formula	space group	functional	remark	formation energy [eV atom⁻¹]	measured
orthorhombic nickel monosilicide	No. 62	MS2	-	-0.37	formation enthalpy = -20.6 kcal/mol, or -0.447 eV/atom (298 K)
zinc bromide	No. 142	GGA-PBE	it relaxed far from the starting structure	-0.92	formation enthalpy = -330 kJ/mol (tetragonal)
chalcopyrite-type zinc germanium phosphide	-	rVV10	-	-0.23	formation enthalpy = -96.7 kJ/mol
DyVO4	I41/amd	BLYP	-	-3.21	-